DFT results

rock-salt TiN (space group Fm-3m); LDA; density of states within about 0.2 eV of the Fermi level 0.406 states/eV per atom; mean Fermi velocity 7.271 10⁵ m/s
CdZnSi2O6 (space group R3); SevenNet-l3i5 (machine-learned potential); lowest optical phonon at the zone centre (negative if imaginary) 97.27 cm⁻¹